Simulation summary

According to DFT-HSE06, SnVS3Se (#46) ((001)-plane biaxial strain: -2%) has a net magnetic moment of 0.16 μB per atom.
According to DFT-PBEsol, MgZn3Se2Te2 (Cmm2) has an elastic Debye temperature of 231.9 K.
At the DFT-PBEsol level, Ga3Cr7 (#12) (remark: doubtful) shows a formation energy of 0.09 eV per atom.
According to DFT-PBEsol, AlPt2Hf (#225) has a formation energy of -1.00 eV per atom.
According to DFT-PBEsol, V4CrMn (P4/mmm) (-1.2% biaxial strain in the (100) plane) has a density of states within about 0.2 eV of the Fermi level of 0.840 states/eV per atom, an energy relative to the unstrained cell of 4.616 meV/atom and a mean in-plane stress, positive in tension of -5.087 GPa.
At the DFT-PBEsol level, AlPtLaGe (#63) (-2% strain applied along the [010] axis) shows a density of states within about 0.2 eV of the Fermi level of 0.624 states/eV per atom, an energy relative to the unstrained cell of 2.472 meV/atom and a uniaxial stress, positive in tension of -1.908 GPa.
At the DFT-r2SCAN level, Ti7HfB4N4 (#8) (lattice parameters set to HfSn7B4N4 values) (remark: doubtful: a control may not isolate what it is meant to, or may not be quite as described) shows a density of states within about 0.4 eV of the Fermi level of 0.439 states/eV per atom.
At the GW (G0W0@r²SCAN) level, C5H4N2O3Se2 (#2) (under 2 GPa) shows a calculated band gap of 3.84 eV.